{"compound": "AlLiC", "space_group": "F-43m", "system": "carriers: electrons", "method": "a thermal average over PBEsol's bands (fitted to HSE06's)", "n-type conductivity effective mass from HSE06 bands [m0]": 0.269}
{"compound": "InCd2AsS2", "space_group": "Imm2", "system": "carriers: electrons", "method": "a thermal average over PBEsol's bands (fitted to HSE06's, with spin-orbit coupling)", "n-type conductivity effective mass from HSE06 bands [m0]": 0.120}
{"compound": "BaSn2Te3", "space_group": "P-3m1", "system": "carriers: both", "method": "a thermal average over PBEsol's bands (fitted to HSE06's, with spin-orbit coupling)", "n-type conductivity effective mass from HSE06 bands [m0]": 0.203, "hole transport effective mass m*σ from HSE06 bands [m0]": 0.230}
{"compound": "SiBCP", "space_group": "P3m1", "system": "carriers: electrons", "method": "a thermal average over PBEsol's bands (fitted to HSE06's)", "n-type conductivity effective mass from HSE06 bands [m0]": 0.358}
{"compound": "2H-tungsten diselenide", "space_group": "P6_3/mmc", "method": "a thermal average over PBEsol's bands (fitted to HSE06's, with spin-orbit coupling)", "n-type conductivity effective mass from HSE06 bands [m0]": 0.506}
{"compound": "Th2CO2", "space_group": "P-3m1", "system": "carriers: both", "method": "a thermal average over PBEsol's bands (fitted to HSE06's, with spin-orbit coupling)", "n-type conductivity effective mass from HSE06 bands [m0]": 0.643, "hole transport effective mass m*σ from HSE06 bands [m0]": 2.075}
{"compound": "beryllium diphosphide", "space_group": "P2_1", "system": "carriers: electrons", "method": "a thermal average over PBEsol's bands (fitted to HSE06's)", "n-type conductivity effective mass from HSE06 bands [m0]": 0.492}
{"compound": "palladium dioxide", "space_group": "P-3m1", "system": "carriers: electrons", "method": "a thermal average over PBEsol's bands (fitted to HSE06's)", "n-type conductivity effective mass from HSE06 bands [m0]": 0.898}